Compound & Symmetry & System & Method & Vacuum work function [eV] \\
\hline
Zr2V3Ni (11-20) & P63/mmc, #194 & - & r²SCAN & 3.77 \\
BaPd3Au2 & Cmmm & (131) surface & r²SCAN & 3.95 \\
Ti4TaIr (11-2) & C2/m, #12 & - & r²SCAN & 4.40 \\
Hf3TaRu4 (118) & P4/mmm, #123 & - & r²SCAN & 3.67 \\
Ti2Ni3Zn (10-11) & P63/mmc, #194 & - & r²SCAN & 3.72 \\
Lu3GeSe2 (010) & Immm, #71 & - & r2SCAN+rVV10 & 2.97 \\
Zr4Co2In5 (10-1) & P2/m, #10 & - & r²SCAN & 4.51 \\
Co2B (101) & I4/mcm, #140 & - & r²SCAN & 4.41 \\